Calculated properties

r²SCAN run on vacancy-compensated Gd-doped Pca2₁ HfO2, Gd on 6.25% of cation sites and vacancies on 1.56% of O sites, (111) epitaxial film, biaxial strain of -2%, alloy modelled by one Hf30Gd2O63 SQS, spatially uniform switching via a tetragonal structure (remark: not checked against measurements) finished: activation barrier for ferroelectric switching = 57.8 meV per formula unit, energy of the polarization-reversed state with respect to the starting state, for a fixed dopant arrangement = 27.9 meV per formula unit, switched charge density along c divided by two (P_s) = 50.3 μC/cm2
PBEsol ΔSCF on r2SCAN+rVV10 geometries run on hydroxylated anatase TiO2(001), with 4.7 terminal OH per nm², surface Ti atom (bonded to 5 O, and to N of the adsorbate; 1.5 Å below the adsorbate-free surface's top heavy atom) beside intact adsorbed SiMe2(NMe2)2, coverage 0.78 per nm² (remark: its lab check passed, but had no case like this; the real surface's full reconstruction is left out; at best metastable, as a reacted form is lower; less sure, as electrons probably drifted into a level that the hole pulls down; less sure for a transition metal in a compound) finished: Ti 2p3/2 binding energy shift relative to the substrate peak = -0.14 eV
r2SCAN + Landauer transport run on fcc Ir(111) / Ir2Si-terminated MnP-type IrSi(101) junction, layers bottom-up, 12:3 surface cells, max. strain 1.8%, close-packed directions parallel (remark: this method missed its lab check on sharp joins of pure metals; an idealized interface; may not be converged) finished: resistance-area product = 6.10 fΩ m², mean electron reflection probability for incidence from the lower Ir = 93.7 %, averaged electron reflection probability from the overlying IrSi side = 48.0 %, ballistic Landauer conductance per unit area = 0.1161 ×10¹⁵ S/m²
PBE0-D3(BJ)//ωB97X-D3(BJ) run on entrance-channel complex of the gas-phase VCl4 + N2H4 → V(NH2NH)Cl3 + HCl protolysis, spin multiplicity 2 (remark: not checked against measurements) finished: enthalpy relative to the separated reactants at 298 K = -84.5 kJ mol⁻¹
r2SCAN with HSE06 band edges run on zinc-blende BAs, Ag(B), using elemental reference phases for the atomic chemical potentials (remark: not checked against measurements) finished: defect formation enthalpy with the Fermi energy at midgap = 4.20 eV, equilibrium charge state for a mid-gap Fermi level = 0.00 e
HSE06 run on monoclinic ZrO2, Ga(Zr)-Nb(Zr) complex, charge +1, spin 1/2, about C1 symmetry, nucleus: O with 1 Ga at 2.15 Å and 2 Zr at 2.27 to 2.31 Å, with the most spin (remark: a lower, rearranged state exists) finished: ¹⁷O isotropic hyperfine coupling constant = -48.9 MHz, ¹⁷O anisotropic HFCC A_aniso (A∥ = A_iso + 2A_aniso) = -130 MHz, nuclear quadrupole coupling constant of ¹⁷O = -14.5 MHz, nuclear quadrupole coupling asymmetry η = 0.26, Voronoi atomic spin population ρ = 0.893 electrons, s contribution to the site's PAW-sphere spin magnetisation = 0.013 electrons
DD-PBE0 on HSE06 geometries run on 2H-AlN, Li(Al)-O(N) complex, charge +1, spin 1, about Cs symmetry, nucleus: Al with 4 N at 1.87 to 1.89 Å, 1.89 Å from the atom with the most spin, mean of 2 alike, the lower in isotropic coupling's size of 2 such finished: ²⁷Al C_Q = 3.80 MHz, Voronoi atomic spin population ρ = -0.001 electrons
PBEsol on HSE06 geometries run on monoclinic HfO2 in P21/c, W(Hf)-V(Hf) complex, charge -1, spin 1/2, about C1 symmetry, nucleus: Hf with 7 O at 2.04 to 2.24 Å, 2.22 Å from the atom with the most spin (remark: this charge is never the stable one) finished: Voronoi atomic spin population ρ = -0.010 electrons
r²SCAN run on interstitial Hf in amorphous HfO2, net charge +4, mean of per-cell minimum-energy sites (remark: this method missed its lab check; a learned potential made the glass) finished: distance between Hf and the closest atom = 2.01 Å
HSE06 ΔSCF on r2SCAN+rVV10 geometries run on hydroxylated α-Al2O3(0001) surface with 15.3 bridging OH groups per nm², C atom (in a molecule with no bond to the surface; bonded to 2 H, C and Si) of intact adsorbed (3-aminopropyl)triethoxysilane, θ = 0.73 nm⁻² (remark: its lab check passed, but had no case like this) finished: E_B(C 1s) (adsorbate-free surface E_vac = 0, calibrated to one experimental line) = 289.04 eV
r2SCAN+rVV10 run on Ge(111) with a single hydrogen atom chemisorbed on each first-layer germanium atom, etch step (*Ge)GeHF2 + H2O(g) → *GeH + GeHF2(OH)(g) (H2O breaking the last Ge-Ge back bond), A_cell = 1.25 nm² (remark: this method missed its lab check on barriers) finished: E_a (from the adsorbed state) = 1.82 eV, barrier height relative to the separated reactants = 1.48 eV, reverse activation barrier with respect to the adsorbed final state = 1.40 eV, overall activation energy (maximum energy rise from any state to any later state, desorption included) = 1.82 eV
GGA-PBEsol run on W in Im-3m, randomly placed Hf atoms on W sites, 12.0 per 100 lattice sites finished: typical nearest-neighbor distance d(Hf–Hf) = 2.98 Å, typical shortest Hf–W distance for each Hf atom = 2.75 Å, typical nearest-neighbor distance d(W–W) = 2.70 Å
harmonic transition-state theory on RPBE//rev-vdW-DF2 run on the reaction RuCp2* → Ru(Cp)* + (Cp)* on Al-terminated RuAl(100) precovered with 22.3 Ru per nm², 1.61 nm² cell (remark: an adsorbate's ring lies on the surface, and has nearly left its metal; it may split as it lands; the program warned about an electronic state; the search may have missed a lower arrangement of the layer; may be too fast, as any rise to the separated fragments isn't counted) finished: base-10 logarithm of the forward reaction rate constant in s⁻¹ at 200 °C = 12.1, base-10 logarithm of the forward reaction rate constant in s⁻¹ at 300 °C = 12.2, base-10 logarithm of the forward reaction rate constant in s⁻¹ at 400 °C = 12.3
a collision-limit estimate on CCSD(T)//PBE0-D3(BJ) run on gas-phase reaction SnMe3(Me-amd) → SnMe3 + Me-amd, Me-amd: N,N'-dimethylacetamidinato (remark: not checked against measurements; the program warned about an electronic state) finished: common logarithm of an upper bound on the high-pressure-limit rate constant in s⁻¹ at 200 °C = -14.7, common logarithm of an upper bound on the high-pressure-limit rate constant in s⁻¹ at 300 °C = -8.6, common logarithm of an upper bound on the high-pressure-limit rate constant in s⁻¹ at 400 °C = -4.4
LAK on r2SCAN geometries run on InGaZnO4 in the amorphous phase, Ga atom (bonded to 4 O; 3.18 Å from the defect) at an O vacancy (charge +2; the missing O was bonded to 3 In; nearest metals In at 2.1 Å, In at 2.2 Å, In at 2.4 Å, Ga at 3.2 Å and In at 3.3 Å) (remark: such values missed their lab check; a learned potential made the glass; the sign means little, as η is near 1) finished: ⁷¹Ga C_Q = -14.8 MHz
r²SCAN run on F-43m SiGe host with manganese incorporated at 1.56% of the germanium lattice positions (3.7×10²⁰ cm⁻³), ordered-alloy model without spin-orbit coupling, periodic arrangement of neutral dopant atoms, undoped bulk r2SCAN cell dimensions (remark: not checked against measurements; its carriers are neither clearly free nor bound; the valence band edge is ill-defined) finished: mean energy of the majority-spin Mn d level in the valence band above the valence band edge = -0.050 eV, bottom of the majority-spin Mn d level in the valence band (above the valence band edge) = -0.060 eV, upper bound of the majority-spin Mn d resonance in the valence band relative to the VBM = -0.04 eV, filling of the valence-band majority-spin Mn d level = 95 %, share on Mn of the majority-spin Mn d level in the valence band = 30 %
DD-PBE0 on HSE06 geometries run on zinc-blende GaAs, Co(Ga), charge -1, spin 3/2, about Td symmetry, nucleus: As with 4 Ga at 2.45 to 2.46 Å, 6.18 Å from the atom with the most spin, mean of 12 alike finished: C_Q(⁷⁵As) = -6.29 MHz, Voronoi atomic spin population ρ = 0.011 electrons
HISS run on O_i near the SiO2/Al0.25Ga0.75N interface, both polar faces of Al0.25Ga0.75N, 0.4 Å into the amorphous SiO2 from interface 2, the N face, (000-1), of Al0.25Ga0.75N against SiO2, bonded to 1 N + 1 Si at charge +1, bonded to 1 Al + 1 Ga + 1 Si at charge -2, Fermi level at the VBM of Al0.25Ga0.75N, against O2 molecules (remark: one site in one model; includes a wider rearrangement of the stack; not checked against measurements) finished: ΔH_f (q = +1) = -1.30 eV
HSE06 run on α-GaN, Fe(Ga)-N(i) complex, charge +1, spin 5/2, about C1 symmetry, nucleus: Fe with 5 N at 1.90 to 2.03 Å, part of the defect and with the most spin (remark: transition-metal guests' couplings missed their lab check; a state with opposed spins is lower; not HSE06's ground state; the orbital term is left out, and may be large) finished: principal component of the ⁵⁷Fe hyperfine tensor (smallest in absolute value) = -7.47 MHz, ⁵⁷Fe hyperfine principal value of intermediate magnitude = -12.2 MHz, largest-magnitude principal value of the ⁵⁷Fe hyperfine tensor = -15.2 MHz, core polarisation contribution to the ⁵⁷Fe Fermi contact coupling = -24.6 MHz
r2SCAN+rVV10 run on lone cadmium atom on a free-standing one-layer 1H-MoTe2 membrane with one vacant Te column (two Te atoms missing) (remark: not checked against measurements; may not be converged; at its deepest site the atom has taken the place of one Mo, which it pushed off) finished: through-plane migration barrier across the sheet from the deepest site = 0.88 eV
PW6B95-D3(BJ)//ωB97X-D3(BJ) run on entrance-channel complex of the gas-phase Ru(OH)2F3 + H2O → Ru(OH)3F2 + HF protolysis, spin multiplicity 2 (remark: not checked against measurements) finished: enthalpy relative to the separated reactants at 298 K = -48.0 kJ mol⁻¹
r²SCAN run on HfZrO4 in Pc, Ga(Hf)-Ta(Hf) complex, polar orthorhombic phase, alternating Hf/Zr (001) layers, charge state 0 finished: QTAIM charge of a single Hf atom 5.5 Å away from the defect centre = 2.66 e
HSE06 run on cubic In2O3, C(O)-Mo(In) complex, charge-state-specific ground-state geometry (remark: not checked against measurements) finished: P_min (q = +3, E_F at VBM), lowest principal value of the elastic dipole tensor P_ij (P > 0 for expansion) = 1.5 eV, middle of the three eigenvalues of the elastic dipole P, charge state q = +3, Fermi level pinned at the VBM, P > 0 for expansion = 4.6 eV, P_max(q = +3, E_F = E_VBM), largest eigenvalue of the elastic dipole tensor (positive = expansion) = 10.5 eV
TASK run on O vacancy with added Cl near the amorphous Al2O3/amorphous SiO2 interface, 0.6 Å into the a-Al2O3 from interface 1 (remark: one site in one model; includes a wider rearrangement of the stack; its depth differs with its charge; the same calculation in HSE06 missed its lab check) finished: (+1/-1) charge transition level above the a-Al2O3 VBM = 3.39 eV
HSE06 run on h-BN, Al(B)-Be(B) complex, at the measured lattice, charge 0, spin 1/2, about C1 symmetry, nucleus: Al with 4 N at 1.75 to 2.03 Å, part of the defect, 1.79 Å from the atom with the most spin (remark: the sign means little, as η is near 1) finished: ²⁷Al C_Q = -12.8 MHz, nuclear quadrupole coupling asymmetry η = 0.98
rev-vdW-DF2 run on the reaction SiI* + H* → HI* + Si* on Si-terminated TaSi2(10-12) precovered with 7.9 Si per nm², 1.53 nm² cell (remark: not checked against measurements; the surface itself rearranges) finished: reaction energy for separately adsorbed reactants and products = 0.99 eV
harmonic transition-state theory on RPBE//rev-vdW-DF2 run on dissociation of adsorbed CH2OH into adsorbed CH2 and OH on the Al-terminated NiAl(100) surface finished: base-10 logarithm of the forward reaction rate constant in s⁻¹ at 200 °C = 9.1, base-10 logarithm of the forward reaction rate constant in s⁻¹ at 300 °C = 9.9, base-10 logarithm of the forward reaction rate constant in s⁻¹ at 400 °C = 10.5, log10 of the site-normalized backward rate constant in s⁻¹ at unit coverages, 300 °C = -6.7
r2SCAN on r2SCAN+rVV10 geometries run on bare Pt(111), O atom (in C3NiO3; bonded to C; O-C 1.13 Å) of the adsorbed product of the step Ni(CO)4 → Ni(CO)3* + CO*, coverage 0.94 per nm² (remark: the program warned about the relaxation's electronic state; the product may have lower forms) finished: Bader charge on O in the ground state = -1.10 e
HSE06-D3(BJ)//r2SCAN+rVV10 run on (2×1) Si(001) at zero adsorbate coverage, reaction H2O(g) → OH* + H* (dissociative adsorption) at facing atoms of two dimer rows (bare Si and bare Si), A_cell = 2.36 nm² (remark: not checked against measurements; a state with two lone dangling bonds may have a lower, spin-polarized form) finished: reaction energy relative to the separated reactants = -2.33 eV
BEEF-vdW on rev-vdW-DF2 geometries run on clean Co(0001), ordered monolayer of the carboxylic acid C12H22O2 (R-COOH → RCOO* + ½ H2, R = undec-10-enyl), packing density 4.76 molecules/nm², 1 per supercell (remark: this kind of calculation missed its lab check; such changes were mostly too negative) finished: ΔΦ = -1.03 eV
harmonic transition-state theory on rev-vdW-DF2 run on reaction N2H4* + F* → NH2NH* + HF* on Ru(0001) precovered with 11.8 F per nm², slab cell with a surface area of 1.02 nm² (remark: this method missed its lab check on clean surfaces' barriers; an adsorbed state may be short-lived) finished: log10 of the site-normalized backward rate constant in s⁻¹ at unit coverages, 300 °C = 3.1
r2SCAN+rVV10 run on vacancy-compensated Er-doped Pca2₁ ZrO2, Er on 6.25% of cation sites and vacancies on 1.56% of O sites, coherent with the (111) plane of the polar phase at 0% biaxial strain, in its own most stable orientation, one SQS supercell (Zr30Er2O63) finished: V/N_cation = 34.24 Å^3, mean in-plane stress (tensile positive) = 0.1 GPa